DFT results

Calculations on tantalum nitride (TaN) in No. 225 ([100] tensile deformation with full transverse and shear relaxation) with r2SCAN meta-GGA (remark: in r2SCAN the structure is unstable, or nearly so, even before it's strained) yield a d(Ta–N) of the most stretched bond at tensile strain ε = 0% of 2.198 Å, a d(Ta–N) of the most stretched bond at tensile strain ε = 1% of 2.220 Å, a d(Ta–N) of the most stretched bond at tensile strain ε = 2.5% of 2.253 Å, a d(Ta–N) of the most stretched bond at tensile strain ε = 5% of 2.308 Å, a d(Ta–N) of the most stretched bond at tensile strain ε = 7.5% of 2.363 Å and a d(Ta–N) of the most stretched bond at tensile strain ε = 10% of 2.418 Å.